Simulation summary

When Li2Cu2PuSe4 (C2/m, #12) is calculated with r²SCAN, the Cu quadrupolar coupling constant C_Q (absolute value) is 5.95 MHz and the highest ν_NQR(Cu) is 3.33 MHz.